Formula  Theory  Slope of the stacking-fault energy [mJ/m² per at.%]  Stacking-fault energy of the pure metal [mJ/m²]  Volume added per dissolved atom [Å³]
Ru host with Ba solute  DFT-r2SCAN  -57.818  702.062  12.670
Ru host with Rh solute  DFT-r2SCAN  -7.735  702.062  0.180
Pd in Au  DFT-r2SCAN  2.693  32.428  -2.882
Ti host with As solute  DFT-r2SCAN  -34.323  349.498  -5.699